1. Co2PAs2Cl [P21]: GGA-PBEsol V/N 14.4 Å³/atom